DFT results

compound; space group; method; computed energy band gap [eV]
YBi7Ti6O24 (yttrium bismuth titanium oxide); P1, No. 1; HSE06; 3.65